Calculations on ZrPdIn (space group P63/mmc) with GGA-PBEsol yield an incompressibility of 133 GPa. Calculations on tetragonal Sr4SbTe2Cl (space group I4/mmm, No. 139) with SevenNet-0+D3(BJ) (machine-learned potential) yield an incompressibility of 34 GPa. Calculations on rhombohedral TlZnAsSe (space group R3m, No. 160) with GGA-PBEsol yield an incompressibility of 52 GPa. Calculations on tetragonal PtVTi2 (space group P4/mmm, No. 123) with HSE yield an incompressibility of 188 GPa. Calculations on monoclinic Al2In2As3Sb (space group Cm, No. 8) with SevenNet-l3i5 (machine-learned potential) yield an incompressibility of 54 GPa. With LDA, we obtain for rhombohedral CsCP (space group R3m, No. 160) an incompressibility of 12 GPa. Calculations on TiSi4C5 (space group I-4) with PET-OMAD-S (machine-learned potential) yield an incompressibility of 199 GPa. With GGA-PBEsol, we obtain for tetragonal Zn2La3Sr (space group P4/mmm, No. 123) an incompressibility of 32 GPa. Calculations on rhombohedral BiAgLiAsO6 (space group R3, No. 146) with GGA-PBEsol yield an incompressibility of 57 GPa. Calculations on monoclinic AlB3PNAs2 (space group Cm, No. 8) with GGA-PBEsol yield an incompressibility of 142 GPa. Calculations on Pd with GGA-PBEsol yield an incompressibility of 205 GPa. When it is measured, the bulk modulus is 189 GPa (fcc, 293 K, adiabatic). Calculations on hexagonal ZnScMg (space group P-62m, No. 189) with r²SCAN yield an incompressibility of 65 GPa. With GGA-PBEsol, we obtain for AgCuZnSiTe2Se2 (space group P1) an incompressibility of 60 GPa. Calculations on orthorhombic Ru2BaKO6 (space group Pmmm, No. 47) with GGA-PBEsol yield an incompressibility of 180 GPa. With PET-MAD-S 1.6 (machine-learned potential), we obtain for trigonal GaTl2LiF6 (space group P-3m1, No. 164) an incompressibility of 31 GPa. Calculations on InGa2PAs2 (space group Cm) with r²SCAN yield an incompressibility of 71 GPa.